Simulation summary

r²SCAN gives Mg2NbPt3Bi3 (Cc) a 6p orbital population per Bi atom (occupied states) of 3.7 and a Bi 6p-band center vs. E$_{F}$ (occupied states) of -3.72 eV. r²SCAN gives Cu3Au-type HfPt$_{3}$ a 5d orbital population per Hf atom (occupied states) of 2.9, a Hf 5d-band center vs. E$_{F}$ (occupied states) of -4.75 eV, a 5d orbital population per Pt atom (occupied states) of 8.9 and a Pt 5d-band center vs. E$_{F}$ (occupied states) of -4.46 eV. r²SCAN gives ZnIn$_{2}$TiO$_{6}$ (#146) a 3d orbital population per Ti atom (occupied states) of 1.9, an occupied Ti 3d band center relative to the valence band maximum of -3.06 eV, a 2p orbital population per O atom (occupied states) of 5.0 and an occupied O 2p band center relative to the valence band maximum of -2.29 eV. r²SCAN gives Ba$_{3}$Al$_{2}$Si$_{4}$ (#12) a 5p orbital population per Ba atom (occupied states) of 6.0, a Ba 5p-band center vs. E$_{F}$ (occupied states) of -13.78 eV, a 3p orbital population per Al atom (occupied states) of 2.6, an Al 3p-band center vs. E$_{F}$ (occupied states) of -3.21 eV, a 3p orbital population per Si atom (occupied states) of 3.4 and a Si 3p-band center vs. E$_{F}$ (occupied states) of -3.09 eV.